Simulation summary

compound, space group, case, theory, result
Li2SnGeS4, Cm, "Sb substituting for Ge, 1 in 4", r2SCAN+rVV10, total spin moment m_s of the cell 1 μB; largest atomic spin magnetic moment 0.211 μB
RbF2, "I4/mmm, tetragonal", "point defect Sr_{Rb}, 1 in 8", r2SCAN, lattice parameter a 3.812 Å; lattice constant c 7.478 Å; average distance from the impurity site to the 10 nearest atoms 2.586 Å; relative change in volume per atom -3.139 %
ordered In0.25Ga0.75Se0.75S0.25, "R3m, rhombohedral", "point defect Cd_{Ga} (next to 1 Ga and 3 S), 1 in 12", rVV10, ΔE_sub 0.65 eV
NaCrSe2, "P-3m1, trigonal", "point defect Co_{Cr}, 1 in 9", SevenNet-0 (machine-learned potential), ΔE_sub 1.38 eV
(110) Pt3Ag7 surface, "Pmm2, orthorhombic", 4.6 Å film, HSE12s, work function 4.86 eV
Sr2SbBr, -, "thin (001)-oriented layer, about 10 Å thick ({100} on the underlying cubic axes)", HISS, theoretical lowest direct band-gap energy E_dir 1.828 eV
Cd2HgS2Te, "Imm2, orthorhombic", -, HSE06, theoretical lowest direct band-gap energy E_dir 0.885 eV
BaTiO3, "C2221, orthorhombic", "point defect Gd_{Ba} (site 1 of 2), 1 in 6", r2SCAN, ΔE_sub 0.28 eV
(010) Ca4AuAgN2 surface, "Amm2, orthorhombic", 8.8 Å film, MS-PBEl, theoretical energy band gap 0.00 eV
Ag2Cr3TaS8, R-3m, -, HSE06, largest atomic spin magnetic moment 2.944 μB
LaRuFeP2, I-4m2, -, PBEsol+SOC, density of states within about 0.2 eV of the Fermi energy 0.668 states/eV per atom
PbTa2K3O9, P-3m1, "Rb substitutional on K (site 1 of 2), substituted fraction x = 1/6", r2SCAN, ΔE_sub 0.37 eV
(010) Ag2Nb3Se6Te surface, "Amm2, orthorhombic", 15.2 Å film, BEEF-vdW, density of states within about 0.2 eV of the Fermi energy 0.239 states/eV per atom
Mg3HfTi2N6, C2/m, -, r2SCAN, atomic volume 10.2 Å^3/atom
(11-20) TiVMo2N4 surface, "P3m1, trigonal", 7.0 Å film, AM05, density of states within about 0.2 eV of the Fermi energy 0.517 states/eV per atom
Ba3Sb2P, "P-62m, hexagonal", -, PBEsol, C13 23.26 GPa; C33 54.79 GPa; C44 20.99 GPa; Poisson's ratio (Voigt–Reuss–Hill average) 0.298